Simulation summary

A Si atom (in Cl3Si; bonded to 3 Cl, and to O of the surface) of reacted Si2Cl6 (split into Cl2Si (on Ir and O), Cl3OSi (with O from the slab, on Ir) and Cl (on Ir)) on Ir(111)-(2×2) with 0.25 ML of O in fcc sites (coverage = 0.98/nm2) was studied in r2SCAN+rVV10 (remark: other products may be lower), where its shortest Si–Cl bond equals 2.01 Å, its largest bonded Si–Cl distance equals 2.08 Å, its Si–O(surf) bond length equals 1.60 Å and its height h above the top non-H atom of the adsorbate-free slab equals 2.5 Å. Within r2SCAN+rVV10, a Si atom (bonded to 3 Cl and Si, and to 2 O of the surface) of intact adsorbed Si2Cl6 on amorphous InGaZnO4 with 6.9 OH per nm² (coverage 0.86 per nm²) (remark: one small patch, and a learned potential made the glass; the surface is metastable, as it has a lower form; at best metastable, as a reacted form is lower; a bond of the surface opens) is found to have a shortest Si–Cl bond of 2.22 Å, a largest bonded Si–Cl distance of 2.32 Å, a length of the Si–Si bond of 2.40 Å, a shortest adsorbate–surface Si–O distance of 1.74 Å, a d_max(Si–O_surf) of 1.75 Å and a height h above the top non-H atom of the adsorbate-free slab of -0.1 Å.